Task: estimate the WC result for Ni5Fe [#164] (remark: doubtful: it includes the strain energy of another functional's geometry).
Answer: E_f 0.00 eV/atom

Task: estimate the LDA result for Ti3C2 MXene [#194] (remark: doubtful: it includes the strain energy of another functional's geometry).
Answer: E_f -0.75 eV/atom

Q: What does r2SCAN give for SnPbC2 [#156]?
A: The E_f is 1.04 eV/atom.

Task: estimate the LDA result for SbNbSe4 [#187].
Answer: E_f -0.39 eV/atom

Task: estimate the LDA result for ordered Rb0.5Li0.5S [#156] (remark: doubtful: it includes the strain energy of another functional's geometry).
Answer: E_f -0.96 eV/atom

Task: estimate the PET-OMat-S (machine-learned potential) result for SnNiCoSi [#99].
Answer: E_f -0.11 eV/atom

Task: estimate the r2SCAN result for CdZn2Te3 [#36].
Answer: E_f -0.56 eV/atom

Task: estimate the MS2 result for Mg2KRbF6 [#225] (remark: doubtful: it includes the strain energy of another functional's geometry).
Answer: E_f -3.21 eV/atom

Q: What does PBE give for CrIr3B4 [P63/m]?
A: The E_f is -0.20 eV/atom.

Task: estimate the SevenNet-0 (machine-learned potential) result for CuPtLi [#74].
Answer: E_f -0.37 eV/atom

Task: estimate the SevenNet-0+D3(BJ) (machine-learned potential) result for HgCdSTe [#156].
Answer: E_f -0.28 eV/atom

As measured, ZrSiO4 (phase not stated) has a formation enthalpy of -2034.7 kJ/mol (298 K).
Task: estimate the SevenNet-l3i5 (machine-learned potential) result for ZrSiO4 [#11].
Answer: E_f -2.89 eV/atom

Task: estimate the PBE result for Ni2Au [#139] (remark: doubtful: it includes the strain energy of another functional's geometry).
Answer: E_f 0.15 eV/atom

Q: What does LDA give for ZrSe2 [#14] (remark: doubtful: it includes the strain energy of another functional's geometry)?
A: The E_f is -1.28 eV/atom.

Task: estimate the PBE result for ordered SnS0.5Se1.5 [#156] (remark: doubtful: it includes the strain energy of another functional's geometry).
Answer: E_f -0.04 eV/atom

Task: estimate the PET-OMAD-S (machine-learned potential) result for AuAgI2 [#156].
Answer: E_f -0.14 eV/atom

Task: estimate the WC result for Mn6O [#162].
Answer: E_f -0.25 eV/atom

Task: estimate the vdW-DF result for NiPdSi2 [#31].
Answer: E_f -0.29 eV/atom

Q: What does PET-OMat-S (machine-learned potential) give for PdNi3Ge4 [#6]?
A: The E_f is -0.31 eV/atom.

Q: What does LDA give for PdCoTe4 [#10]?
A: The E_f is -0.32 eV/atom.

Task: estimate the LDA result for Ba2C [R-3m].
Answer: E_f 0.47 eV/atom

Task: estimate the PET-OMat-S (machine-learned potential) result for GeSi5 [#44].
Answer: E_f 0.01 eV/atom

Q: What does r2SCAN give for LiInO [#111]?
A: The E_f is -1.03 eV/atom.

Task: estimate the PBEsol result for CoPt2Cu [I-4m2].
Answer: E_f -0.03 eV/atom